First-principles data

- a-Al₂O₃ with OH coverage of 7.2 nm⁻², F atom (bonded to Hf, and to Al of the surface) of intact adsorbed HfF4, adsorbed at a surface density of 0.90 × 10¹⁴ per cm²: r2SCAN ΔSCF on r2SCAN+rVV10 geometries (remark: not checked against measurements; one small patch, and a learned potential made the glass; the surface is metastable, as it has a lower form; a bond of the surface opens) F 1s core-level shift with respect to Hf-bound F in gaseous HfF₄ -2.34 eV, F 1s initial-state shift vs. Hf-bound F in HfF₄(g) -1.52 eV, F 1s core-level shift minus its initial-state part, relative to F bonded to Hf in gas-phase HfF₄ -0.82 eV
- amorphous form of InGaZnO₄, In atom (with a share of the trapped electrons; neighbours O at 2.15, 2.17, 2.27 and 2.35 Å; nearest metal Zn at 2.69 Å; 3.96 Å from the defect) at interstitial H (charge -1; as a hydroxyl; nearest metals Ga at 2.3 Å, Ga at 2.4 Å, Ga at 2.7 Å, Zn at 2.7 Å and Zn at 2.7 Å): r²SCAN (remark: such values missed their lab check, which had only other elements; a learned potential made the glass; the structure isn't a minimum in HSE06; it may ionize in a larger cell; metals trap two of the electrons, and in HSE06 such forms are almost never as stable as charge +1; includes a lasting rearrangement of the glass) ¹¹⁵In quadrupole coupling C_Q (eQV_zz/h) -243 MHz, electric-field-gradient (EFG) asymmetry η 0.69
- reaction SeHBr(g) + e⁻ → SeH⁻(g) + Br(g): B2GP-PLYP-D3(BJ)//ωB97X-D3(BJ) (remark: not checked against measurements) thermodynamic threshold (T = 0 K) -0.04 eV
- bare NiO(100), reaction Ni* + 2 Hhfac(g) → Ni vacancy holding 2 H + Ni(hfac)2(g) at a top Ni atom (originally bonded to 5 O), 1.38 nm² cell: HSE06-D3(BJ)//r2SCAN+rVV10 (remark: r2SCAN+rVV10 missed its lab check on which materials etch; a structure isn't fully relaxed; another spin state is close in energy) overall reaction energy per atom removed 0.24 eV
- polar orthorhombic (Pca21) ZrO2 with N on 1.56% of the anion sites and F on 1.56% of the anion sites, σ = 0, Zr₃₂O₆₂NF supercell: LDA tr(ε^S)/3 (static, relative) 24.3, clamped static relative permittivity along a (long axis) 21.2, ε22^S (static) 26.2, ε33^S (static, polar axis c) 25.5
- MgZr₂ (R3̄m), r2SCAN-relaxed structure: r2SCAN with spin–orbit coupling + Boltzmann transport with a constant mean free path (remark: not checked against measurements) transverse Lorentz-force magnetoresistance Δρ/ρ (mean over three axes, B × MFP = 100 T nm) 0.62 %, transverse Lorentz-force magnetoresistance Δρ/ρ (mean over three axes, B × MFP = 1000 T nm) 34 %, longitudinal orbital magnetoresistance Δρ/ρ at Bℓ = 100 T nm, averaged over three axes 0.45 %, longitudinal orbital magnetoresistance Δρ/ρ at Bℓ = 1000 T nm, averaged over three axes 22 %
- regular Hf-O bonding site near the all-amorphous interface of HfO₂ on InGaZn₄O₇, 1.7 Å into the amorphous HfO2 from interface 2, total charge 0, reaction: among the atoms of Hf-O + HF, a step that breaks In-F, Zn-F, Hf-O, Hf-O and O-H and forms Zn-O, O-H, Hf-F and Hf-F: r2SCAN+rVV10 (remark: one path at one site in one model; may include a change elsewhere in the stack; not checked against measurements) energy difference between final and initial states, E_f − Ei 0.97 eV
- amorphous In-Ga-Zn oxide (In:Ga:Zn = 1:3:2), O atom (bonded to 1 In and 3 Zn at 1.96 to 2.11 Å), defect-free, quenched sample 3: r²SCAN (remark: such values missed their lab check; a learned potential made the glass; the sign means little, as η is near 1) oxygen-17 quadrupolar coupling C_Q 1.94 MHz, electric-field-gradient (EFG) asymmetry η 0.99
- Au_4 cluster on the clean GaN(101̄0) surface, most stable isomer lying flat on the surface: r2SCAN+rVV10 smallest Au-Au separation within the cluster 2.57 angstrom, min. distance to a surface nitrogen atom 2.14 angstrom, cluster charge by Bader (QTAIM) partitioning -0.27 e, net Hirshfeld spin moment of the cluster 0.0 μB, cluster–support adhesion energy, E_adh (gas-phase cluster fixed in the adsorbed geometry as reference, positive for binding) 5.76 eV
- gas-phase reaction Al(CH3CH(CH3)O)(CH3)2 + Si(OH)(CH3)(OSiH3)2 → Al(OSi(CH3)(OSiH3)2)(CH3CH(CH3)O)(CH3) + CH4, second reactant: a molecular model of a silanol beside a methyl; surface modeled: a low-k organosilicate: ωB97M-V//ωB97X-D3(BJ) (remark: not checked against measurements) enthalpic barrier at 298 K from infinitely separated reactants along the singlet reaction path -44.1 kJ mol⁻¹
- Hf₂Si (I4/mcm), random substitution of silicon by hafnium, 6.2 defects per 100 lattice sites, i.e. 19% of the Si sublattice: LDA on PBEsol geometries density of states at the Fermi level 0.61 states/(eV atom)
- NiAs-type IrSn, r2SCAN-relaxed structure: PBEsol + Boltzmann transport with a constant mean free path (remark: not checked against measurements) transverse Lorentz-force magnetoresistance Δρ/ρ (mean over three axes, B × MFP = 100 T nm) 1.2 %, transverse Lorentz-force magnetoresistance Δρ/ρ (mean over three axes, B × MFP = 1000 T nm) 26 %, longitudinal orbital magnetoresistance Δρ/ρ at Bℓ = 100 T nm, averaged over three axes 0.58 %, longitudinal orbital magnetoresistance Δρ/ρ at Bℓ = 1000 T nm, averaged over three axes 10 %
- gaseous Al(C2H5)2(SiH3): ωB97X-D3(BJ) μ 1.45 D
- gas-phase EI fragmentation pathway MnI(CO)₂ + e⁻ → [MnI(CO)]⁺ + CO + 2e⁻: CCSD(T)//ωB97X-D3(BJ) (remark: not checked against measurements) thermodynamic threshold (T = 0 K) 7.54 eV
- V₂AlC MAX phase, r2SCAN-relaxed structure: r2SCAN + Boltzmann transport with a constant mean free path (remark: this method missed its lab check; so anisotropic that a polycrystal's value can lie far from the mean) Hall carrier density at 295 K from the absolute value of the average Hall coefficient 9.21 ×10²² cm⁻³, μ_Hall/ℓ (T = 295 K, MFP ℓ in nm) 0.585 cm² V⁻¹ s⁻¹
- perovskite-type SrTiO₃ co-doped on the Ti sublattice with 1 Al and 1 Nb per 4 formula units, lowest-energy configuration found, relaxed to zero stress, space group P4/m: r2SCAN+rVV10 (remark: not checked against measurements) ECoN(Nb) 6, largest deviation of Nb from its ideal lattice site 0.00 angstrom, average bond length dav of Al 1.925 angstrom, shortest Al bond length 1.918 angstrom, ECoN(Al) 6, largest deviation of Al from its ideal lattice site 0.00 angstrom